Calculations on SrPdFeAs2 [F222] with r2SCAN meta-GGA yield an electronic density of states near the Fermi level (within about 0.4 eV) of 0.502 states/eV per atom and a max. atomic spin moment ms of 2.904 Bohr magnetons.

With GGA-PBEsol, we obtain for Ta2TiW8 [C2/m, monoclinic] an electronic density of states near the Fermi level (within about 0.4 eV) of 0.533 states/eV per atom, a GH of 113.1 GPa, an E_VRH of 298.8 GPa, a νH of 0.321, a polycrystalline longitudinal sound velocity of 4.905 km s⁻¹ and a speed of sound (shear waves, polycrystal) of 2.518 km s⁻¹.

Calculations on Mn2Ir5Rh5 [Pmmm] with r2SCAN meta-GGA yield an electronic density of states near the Fermi level (within about 0.4 eV) of 0.950 states/eV per atom, a DOS spin polarization near EF of 26.49 % and a max. atomic spin moment ms of 3.463 Bohr magnetons.

Calculations on InO3Ru [Pnma, orthorhombic] (in the YRuO3 lattice) with GGA-PBEsol yield an electronic density of states near the Fermi level (within about 0.4 eV) of 0.585 states/eV per atom, a DOS spin polarization near EF of -34.13 % and a max. atomic spin moment ms of 0.778 Bohr magnetons.